When tetragonal Ni2Be3 (I4/mmm, No. 139) is calculated with r2SCAN meta-GGA, the volume is 9 Å³/atom.

We ran r2SCAN meta-GGA on tetragonal ZrPd2 (I4/mmm, No. 139) and found that its density is 9.80 g/cm³, its energy above competing phases is 12 meV/atom, its cohesive energy is 5.42 eV/atom and its states at Fermi level is 0.58 per eV per atom.

When orthorhombic Li3AlSiO5 (Pna21, No. 33) (spin polarization neglected) is calculated with r2SCAN meta-GGA, the density is 2.51 g/cm³ and the cohesive energy is 5.41 eV/atom.

We ran PBEsol+DMFT at 600 K with a fixed double counting on LaCo12B6 (R-3m) (double counting: fixed, kelvin: 600) and found that its magnetic ions' share of the states at the poorer edge of the gap by DMFT, taken as 0 if there is no gap or a wide band sets it is 0.0 %.

When monoclinic B4C (Cm, No. 8) is calculated with r2SCAN+rVV10, the magnetic moment is 0.0 μB/atom.

When tetragonal NpZrCN (P4/nmm, No. 129) is calculated with r2SCAN meta-GGA, the shear modulus is 103 GPa and the Young's modulus is 260 GPa.

When hexagonal TaMoTe4 (P-62m, No. 189) is calculated with r2SCAN+rVV10, the volume is 26 Å³/atom.

When tetragonal Ni9Ga7 (I4/mmm, No. 139) is calculated with r2SCAN meta-GGA, the formation energy is -0.4 eV/atom.

When tetragonal CsAgF3 (I4/mcm, No. 140) is calculated with r2SCAN+rVV10, the theoretical band gap is 0.1 eV.

We ran r2SCAN meta-GGA on Ba3Nb2Mo2O12 (P4/mmm) and found that its largest atomic moment is 0.70 μB, its magnetisation is 0.01 T, its size of the spin polarisation at Fermi level is 13 % and its lead of parallel spins over the best other order is -43 meV per magnetic atom.

When rhombohedral ScTi2B2N2 (R-3m, No. 166) is calculated with DFT (PBE), the magnetic moment is 0.0 μB/atom.

When cubic SrCaCuH6 (F-43m, No. 216) is calculated with r2SCAN meta-GGA, the density is 3.45 g/cm³, the cohesive energy is 2.76 eV/atom and the states at Fermi level is 0.317 per eV per atom.

We ran DFT (PBE) on monoclinic LiCrV2O6 (C2/c, No. 15) and found that its density is 3.81 g/cm³, its energy above competing phases is 67 meV/atom, its cohesive energy is 5.72 eV/atom and its states at Fermi level is 0.16 per eV per atom.

We ran HSE06 hybrid DFT on tetragonal Ac2Ti2As2O3 (I4/mmm, No. 139) and found that its theoretical band gap is 0.0 eV.

We ran r2SCAN meta-GGA on La2CeO5 (P21/m) and found that its magnetic moment is 0.0 μB/atom.

We ran DFT (PBE) on orthorhombic Cs2Rb2Sn9 (Imm2, No. 44) and found that its formation energy is -0.2 eV/atom.

We ran r2SCAN meta-GGA on tetragonal AgAlSiTe4 (I-4, No. 82) and found that its formation energy is -0.3 eV/atom.

When triclinic Rb2Na3(N3)5 (P-1, No. 2) is calculated with r2SCAN meta-GGA, the density is 2.25 g/cm³.

We ran r2SCAN meta-GGA on orthorhombic W2FeB2 (Immm, No. 71) and found that its shear modulus is 201 GPa and its Young's modulus is 498 GPa.

When hexagonal CaHSBr (P63mc, No. 186) is calculated with r2SCAN+rVV10, the formation energy is -1.5 eV/atom.

We ran r2SCAN meta-GGA on orthorhombic HfPtBe (Pnma, No. 62) and found that its volume is 15 Å³/atom.

When tetragonal ThNiPN (P4/nmm, No. 129) is calculated with r2SCAN, from the elastic constants, the longitudinal sound speed of a polycrystal is 4.68 km/s, the shear sound speed of a polycrystal is 2.53 km/s and the Debye temperature from the elastic constants is 323 K.

When tetragonal K2BaAs2 (I4/mmm, No. 139) is calculated with HSE06 hybrid DFT, the volume is 33 Å³/atom.

We ran r2SCAN+U on monoclinic MnFeF6 (C2/c, No. 15) and found that its formation energy is -2.7 eV/atom.